DFT results

Q: What does PET-OMat-S (machine-learned potential) give for BiInRb₂I₆ in Fm-3m?
A: The volume per atom is 51.6 A^3/atom.

Q: What does MS1 give for Ag3PtAu4Al8 in P1 (remark: doubtful: it includes the strain energy of another functional's geometry)?
A: The ΔEf is -0.46 eV/atom.

Q: What does PET-MAD-S 1.6 (machine-learned potential) give for CuFrF₃ in I4/mcm?
A: The C44 is 29.23 GPa, the Poisson's ratio from the Hill-averaged bulk and shear moduli is 0.272, the aggregate compressional wave velocity VP is 3.311 km/s, the polycrystalline transverse sound velocity is 1.853 km/s and the θD from elastic constants is 237.2 K.

Task: estimate the HISS result for a (1 0 0) slab of NiCoGe in Pmc2₁ (film thickness 9.4 Å) (remark: doubtful: it includes the strain energy of another functional's geometry).
Answer: E_surf -0.92 J m⁻²